First-principles data

When the reaction cyclo[C(C)CHCHCHCH]* → CHCHCHC(C)CH* on Ni-terminated δ-Ni2Si(100) (axes b < a < c) is calculated with r2SCAN+rVV10//rev-vdW-DF2 (remark: not checked against measurements), the ΔE_rxn (species adsorbed separately) is 0.78 eV.